First-principles data

We ran HSE06 (partly with r2SCAN force constants) + T-matrix and Boltzmann transport on a Ca substitutional on Si in beta-CSi (charge -1, 1 unpaired electron, no free-carrier scattering, 1e20 defects/cm³) (remark: the same calculation in r2SCAN missed its lab check on dopants that give free carriers; the defect's scattering is probably a little low; leaves out scattering by the defect's spin or reorientation; from a small supercell, whose images affect the defect strongly) and found that its mean phonon-defect scattering rate (2 THz) is 0.58 ns⁻¹, its mean phonon-defect scattering rate (3 THz) is 4.7 ns⁻¹, its mean phonon-defect scattering rate (4 THz) is 56 ns⁻¹, its mean phonon-defect scattering rate (6 THz) is 240 ns⁻¹, its mean phonon-defect scattering rate (8 THz) is 120 ns⁻¹ and its mean phonon-defect scattering rate (12 THz) is 75 ns⁻¹.
We ran r2SCAN + T-matrix and Boltzmann transport on a Hf substitutional on Ga in 3C-GaP (charge +1, no free-carrier scattering, 1e20 defects/cm³) (remark: this method missed its lab check on dopants that give free carriers; the defect's scattering is probably a little low) and found that its mean phonon-defect scattering rate (0.5 THz) is 0.048 ns⁻¹, its mean phonon-defect scattering rate (1 THz) is 1.1 ns⁻¹, its mean phonon-defect scattering rate (1.5 THz) is 12 ns⁻¹, its mean phonon-defect scattering rate (2 THz) is 190 ns⁻¹ and its mean phonon-defect scattering rate (3 THz) is 79 ns⁻¹.
We ran PBEsol (partly with r2SCAN force constants) + T-matrix and Boltzmann transport on a P substitutional on Al in wurtzite AlN (P63mc) (charge -2, P relaxed off the site, no free-carrier scattering, 1e20 defects/cm³) (remark: the same calculation in r2SCAN missed its lab check on dopants that give free carriers; the defect's scattering is probably a little low) and found that its mean phonon-defect scattering rate (2 THz) is 20 ns⁻¹, its mean phonon-defect scattering rate (3 THz) is 230 ns⁻¹, its mean phonon-defect scattering rate (4 THz) is 62 ns⁻¹, its mean phonon-defect scattering rate (6 THz) is 200 ns⁻¹, its mean phonon-defect scattering rate (8 THz) is 200 ns⁻¹ and its mean phonon-defect scattering rate (12 THz) is 160 ns⁻¹.
We ran HSE06 (partly with r2SCAN force constants) + T-matrix and Boltzmann transport on a B substitutional on As in zinc-blende AsGa (charge -2, no free-carrier scattering, 1e20 defects/cm³) (remark: the same calculation in r2SCAN missed its lab check on dopants that give free carriers; the defect's scattering is probably a little low) and found that its mean phonon-defect scattering rate (0.5 THz) is 0.011 ns⁻¹, its mean phonon-defect scattering rate (1 THz) is 0.19 ns⁻¹, its mean phonon-defect scattering rate (1.5 THz) is 1.1 ns⁻¹, its mean phonon-defect scattering rate (2 THz) is 8.2 ns⁻¹, its mean phonon-defect scattering rate (3 THz) is 61 ns⁻¹ and its mean phonon-defect scattering rate (4 THz) is 42 ns⁻¹.
We ran PBEsol (partly with r2SCAN force constants) + T-matrix and Boltzmann transport on a Bi substitutional on P in zinc-blende InP (neutral, 1e20 defects/cm³) (remark: the same calculation in r2SCAN missed its lab check) and found that its mean phonon-defect scattering rate (0.5 THz) is 0.22 ns⁻¹, its mean phonon-defect scattering rate (1 THz) is 58 ns⁻¹, its mean phonon-defect scattering rate (1.5 THz) is 39 ns⁻¹, its mean phonon-defect scattering rate (2 THz) is 43 ns⁻¹ and its mean phonon-defect scattering rate (3 THz) is 5.2 ns⁻¹.
When the H interstitial in cubic AsB (charge -1, no free-carrier scattering, 1e20 defects/cm³) is calculated with HSE06 (partly with r2SCAN force constants) + T-matrix and Boltzmann transport (remark: the same calculation in r2SCAN missed its lab check on dopants that give free carriers; from a small supercell, whose images affect the defect strongly), the mean phonon-defect scattering rate (1.5 THz) is 0.17 ns⁻¹, the mean phonon-defect scattering rate (2 THz) is 0.60 ns⁻¹, the mean phonon-defect scattering rate (3 THz) is 4.9 ns⁻¹, the mean phonon-defect scattering rate (4 THz) is 33 ns⁻¹, the mean phonon-defect scattering rate (6 THz) is 42 ns⁻¹ and the mean phonon-defect scattering rate (8 THz) is 32 ns⁻¹.
When the H interstitial in zinc-blende BN (charge -1, no free-carrier scattering, 1e20 defects/cm³) is calculated with HSE06 (partly with r2SCAN force constants) + T-matrix and Boltzmann transport (remark: the same calculation in r2SCAN missed its lab check on dopants that give free carriers; the defect's scattering is probably a little low), the mean phonon-defect scattering rate (3 THz) is 0.15 ns⁻¹, the mean phonon-defect scattering rate (4 THz) is 0.51 ns⁻¹, the mean phonon-defect scattering rate (6 THz) is 3.6 ns⁻¹, the mean phonon-defect scattering rate (8 THz) is 22 ns⁻¹, the mean phonon-defect scattering rate (12 THz) is 170 ns⁻¹ and the mean phonon-defect scattering rate (16 THz) is 100 ns⁻¹.
When the O interstitial in alpha-GaN (charge +1, 1 unpaired electron, no free-carrier scattering, 1e20 defects/cm³) is calculated with PBEsol (partly with r2SCAN force constants) + T-matrix and Boltzmann transport (remark: the same calculation in r2SCAN missed its lab check on dopants that give free carriers; the defect's scattering is probably a little low; leaves out scattering by the defect's spin or reorientation; from a small supercell, whose images affect the defect strongly), the mean phonon-defect scattering rate (1 THz) is 0.072 ns⁻¹, the mean phonon-defect scattering rate (1.5 THz) is 0.45 ns⁻¹, the mean phonon-defect scattering rate (2 THz) is 2.0 ns⁻¹, the mean phonon-defect scattering rate (3 THz) is 36 ns⁻¹, the mean phonon-defect scattering rate (4 THz) is 81 ns⁻¹ and the mean phonon-defect scattering rate (6 THz) is 46 ns⁻¹.
When an O substitutional on As in B3 AlAs (charge +1, O relaxed off the site, no free-carrier scattering, 1e20 defects/cm³) is calculated with r2SCAN + T-matrix and Boltzmann transport (remark: this method missed its lab check on dopants that give free carriers; the defect's scattering is probably a little low), the mean phonon-defect scattering rate (0.5 THz) is 0.038 ns⁻¹, the mean phonon-defect scattering rate (1 THz) is 0.71 ns⁻¹, the mean phonon-defect scattering rate (1.5 THz) is 4.9 ns⁻¹, the mean phonon-defect scattering rate (2 THz) is 28 ns⁻¹, the mean phonon-defect scattering rate (3 THz) is 76 ns⁻¹ and the mean phonon-defect scattering rate (4 THz) is 110 ns⁻¹.
We ran HSE06 (partly with r2SCAN force constants) + T-matrix and Boltzmann transport on P on Ga's site in ZnInGaO4 (R3m) (ordered model, charge +2, no free-carrier scattering, 1e20 defects/cm³) (remark: the same calculation in r2SCAN missed its lab check on dopants that give free carriers; the defect's scattering is probably a little low; the real, disordered material conducts heat much less well) and found that its mean phonon-defect scattering rate (0.5 THz) is 0.023 ns⁻¹, its mean phonon-defect scattering rate (1 THz) is 0.29 ns⁻¹, its mean phonon-defect scattering rate (1.5 THz) is 1.3 ns⁻¹, its mean phonon-defect scattering rate (2 THz) is 4.0 ns⁻¹, its mean phonon-defect scattering rate (3 THz) is 42 ns⁻¹ and its mean phonon-defect scattering rate (4 THz) is 53 ns⁻¹.
When an As substitutional on Ga in β-Ga2O3 (C2/m) (octahedral Ga site, neutral, 1e20 defects/cm³) is calculated with HSE06 (partly with r2SCAN force constants) + T-matrix and Boltzmann transport (remark: the same calculation in r2SCAN missed its lab check), the mean phonon-defect scattering rate (1.5 THz) is 0.86 ns⁻¹, the mean phonon-defect scattering rate (2 THz) is 4.3 ns⁻¹, the mean phonon-defect scattering rate (3 THz) is 42 ns⁻¹, the mean phonon-defect scattering rate (4 THz) is 61 ns⁻¹ and the mean phonon-defect scattering rate (6 THz) is 57 ns⁻¹.
We ran HSE06 (partly with r2SCAN force constants) + T-matrix and Boltzmann transport on interstitial H in diamond-cubic Ge (Fd-3m) (charge -1, no free-carrier scattering, 1e20 defects/cm³) (remark: the same calculation in r2SCAN missed its lab check on dopants that give free carriers; from a small supercell, whose images affect the defect strongly) and found that its mean phonon-defect scattering rate (0.5 THz) is 0.020 ns⁻¹, its mean phonon-defect scattering rate (1 THz) is 0.40 ns⁻¹, its mean phonon-defect scattering rate (1.5 THz) is 5.0 ns⁻¹, its mean phonon-defect scattering rate (2 THz) is 44 ns⁻¹, its mean phonon-defect scattering rate (3 THz) is 26 ns⁻¹ and its mean phonon-defect scattering rate (4 THz) is 17 ns⁻¹.
We ran HSE06 (partly with r2SCAN force constants) + T-matrix and Boltzmann transport on a Fe substitutional on Ge in zinc-blende GeSi (F-43m) (ordered model, charge -1, 1 unpaired electron, no free-carrier scattering, 1e20 defects/cm³) (remark: the same calculation in r2SCAN missed its lab check on dopants that give free carriers; leaves out scattering by the defect's spin or reorientation; rough, as its electronic state depends on the k-points; the real, disordered material conducts heat much less well) and found that its mean phonon-defect scattering rate (0.5 THz) is 0.78 ns⁻¹, its mean phonon-defect scattering rate (1 THz) is 38 ns⁻¹, its mean phonon-defect scattering rate (1.5 THz) is 480 ns⁻¹, its mean phonon-defect scattering rate (2 THz) is 82 ns⁻¹, its mean phonon-defect scattering rate (3 THz) is 66 ns⁻¹ and its mean phonon-defect scattering rate (4 THz) is 62 ns⁻¹.
When a C substitutional on Be in wurtzite BeO (P63mc) (charge -4, C relaxed off the site, like an interstitial beside a vacancy, no free-carrier scattering, 1e20 defects/cm³) is calculated with HSE06 (partly with r2SCAN force constants) + T-matrix and Boltzmann transport (remark: the same calculation in r2SCAN missed its lab check on dopants that give free carriers; the defect's scattering is probably a little low), the mean phonon-defect scattering rate (3 THz) is 13 ns⁻¹, the mean phonon-defect scattering rate (4 THz) is 64 ns⁻¹, the mean phonon-defect scattering rate (6 THz) is 300 ns⁻¹, the mean phonon-defect scattering rate (8 THz) is 310 ns⁻¹, the mean phonon-defect scattering rate (12 THz) is 280 ns⁻¹ and the mean phonon-defect scattering rate (16 THz) is 350 ns⁻¹.
When Ge on Al's site in α-Al2O3 (R-3c) (charge +1, no free-carrier scattering, 1e20 defects/cm³) is calculated with r2SCAN + T-matrix and Boltzmann transport (remark: this method missed its lab check on dopants that give free carriers; the defect's scattering is probably a little low), the mean phonon-defect scattering rate (2 THz) is 0.23 ns⁻¹, the mean phonon-defect scattering rate (3 THz) is 1.5 ns⁻¹, the mean phonon-defect scattering rate (4 THz) is 6.8 ns⁻¹, the mean phonon-defect scattering rate (6 THz) is 110 ns⁻¹, the mean phonon-defect scattering rate (8 THz) is 91 ns⁻¹ and the mean phonon-defect scattering rate (12 THz) is 68 ns⁻¹.
We ran r2SCAN + T-matrix and Boltzmann transport on a Nb substitutional on Mg in MgO (Fm-3m) (neutral, 3 unpaired electrons, 1e20 defects/cm³) (remark: this method missed its lab check; leaves out scattering by the defect's spin or reorientation) and found that its mean phonon-defect scattering rate (2 THz) is 1.0 ns⁻¹, its mean phonon-defect scattering rate (3 THz) is 5.6 ns⁻¹, its mean phonon-defect scattering rate (4 THz) is 23 ns⁻¹, its mean phonon-defect scattering rate (6 THz) is 180 ns⁻¹, its mean phonon-defect scattering rate (8 THz) is 72 ns⁻¹ and its mean phonon-defect scattering rate (12 THz) is 130 ns⁻¹.